NaTiSe2 (R-3m, rhombohedral) by r²SCAN -> mean Bader basin volume V_Bader of Na 9.2 Å³, mean Bader basin volume V_Bader of Ti 10.6 Å³, mean Bader basin volume V_Bader of Se 32.5 Å³
W3TeO12 (P1, triclinic) by r²SCAN -> B 55.3 GPa
Ag2PdAuBr6 (P1, triclinic) by r2SCAN+rVV10 -> nearest-neighbour bond length d(Pd–Br) 2.45 Å, nearest-neighbour bond length d(Au–Br) 2.52 Å, nearest-neighbour bond length d(Ag–Br) 2.66 Å
Ba3MnTi2O8 (P-3m1, trigonal) by r2SCAN+U shifted to the HSE06 gap -> optical absorption edge at 1 μm⁻¹ (direct transitions only) 4.89 eV, calculated energy difference ΔE (absorption onset minus band gap) 0.44 eV, optical absorption edge at 10 μm⁻¹ (direct transitions only) 4.96 eV, coefficient of direct absorption for 589 nm light 0.00 per μm, ideal PCE at 0.5 μm absorber thickness (direct transitions only) 0.0 %
SrH4P2O6 (P-1, triclinic) by r2SCAN+rVV10 -> shear modulus G 18.4 GPa, Young's modulus E 46.6 GPa, ν 0.27, calculated density 2.83 g/cm³, B 28.3 GPa, elastic anisotropy (universal index) 3.0
CaRhSi2 (Pnma) by r²SCAN -> color coordinate L* 79, a* value -2, yellowness (b*) 13, C* (CIELAB color) 13
Ca2RuP4 (P21/c, monoclinic) by r²SCAN -> formation enthalpy -1.0 eV per atom
CaLa2Pt (Cmcm) by r²SCAN -> nearest-neighbour bond length d(La–Pt) 3.00 Å, nearest-neighbour bond length d(Ca–Pt) 3.24 Å
Mg8Ir2Sn (Immm) by r²SCAN -> width of the energy range where the principal components of Re ε differ in sign 0.00 eV, mean imaginary dielectric constant ε₂ due to interband transitions at wavelengths of 800 to 2500 nm 46
Sc12Fe6Bi (Im-3, cubic) by r²SCAN -> g(EF) 0.94 per eV per atom
NbRu2Au (P4/mmm, tetragonal) by r²SCAN -> shear modulus G 147 GPa, Young's modulus E 372 GPa, ν 0.27, calculated density 13.5 g/cm³, B 264 GPa, elastic anisotropy (universal index) 0.54
LaTiSb3 (Pbcm) by r2SCAN+rVV10 -> 5d-projected local density of states at the Fermi level per eV per lanthanum atom 0.28, 4f-projected local density of states at the Fermi level per eV per lanthanum atom 0.081, 3d-projected local density of states at the Fermi level per eV per titanium atom 0.80, 5s-projected local density of states at the Fermi level per eV per antimony atom 0.026, 5p-projected local density of states at the Fermi level per eV per antimony atom 0.26
Mn3Sb(PO4)6 (R3, rhombohedral) by r2SCAN+U -> formation enthalpy -2.1 eV per atom
YScB4 (Immm) by r²SCAN -> Im ε_inter at ħω = 3 eV 9.7, Im ε_inter at ħω = 5 eV 7.5
Ni3PdO6 (R3) by r2SCAN+U -> hole eff. mass (ab plane) 1.4 m₀, hole effective mass along the c axis 1.9 m₀
Sc8Ge3SiTe4 (R-3m, rhombohedral) by r²SCAN (remark: metallic, and in good metals electrons carry most of the heat) -> ratio of bulk to shear moduli (K/G) 1.60, compressional wave velocity 5.15 km s⁻¹, vt 3.00 km s⁻¹, Debye sound velocity vD 3.33 km s⁻¹, Debye temperature TD 347 K, minimal lattice thermal conductivity (k_min) 0.76 W/(m·K)
Ag2CdI2Br2 (Pmn21, orthorhombic) by r2SCAN+rVV10 -> energy above the convex hull 77 meV/atom, crystal binding energy relative to isolated atoms 2.46 eV per atom, calculated density 5.21 g/cm³, formation energy per atom including spin-orbit coupling -0.516 eV per atom
scheelite-type AgIO4 by r²SCAN -> bulk modulus 52 GPa
Li3UNp2S6 (C2/m) by HSE06 -> calculated Eg 0.7 eV
YTa2Ga4 (I4/mmm) by r²SCAN -> R(450 nm) 46 %, R(550 nm) 47 %, R(633 nm) 48 %, R(650 nm) 48 %
HfTiNb3 (Cmcm, orthorhombic) by r²SCAN -> cell volume per atom 19 Å3/atom
Sr6P2NS (P21/c, monoclinic) by r2SCAN+rVV10 -> net spin moment 0.1 μ_B/atom
Co6OF11 (Amm2) by r2SCAN+U -> me* 16.00 m₀
Y3AuS6 (P-1) by r²SCAN -> energy separation between the two highest valence bands 0.02 eV